a-In–Ga–Zn–O with cation ratio In:Ga:Zn = 2:3:1, O atom (bonded to 1 In and 2 Ga at 1.85 to 2.14 Å), defect-free, melt-quenched sample 5 by LAK on r2SCAN geometries (remark: such values missed their lab check; a learned potential made the glass) -> quadrupole coupling C_Q of ¹⁷O 4.10 MHz